We ran ωB97X-D3(BJ) on the transition state of the gas-phase reaction CoCp2 + Si(OCH3)(OSiH3)3 → Co(CH3O)Cp + Si(OSiH3)3(cyclo[CHCHCHCHCH]) (quartet path; second reactant: a molecular model of a methoxy group; surface modeled: silica) (remark: another of the model's groups binds in the highest saddle, which may lie too low) and found that its net spin population on the first reactant's atoms is 2.91.

We ran ωB97X-D3(BJ) on the reactant complex of the gas-phase oxygen transfer IrCp + N2O → IrOCp + N2 (triplet state) and found that its net spin population on the first reactant's atoms is 1.00.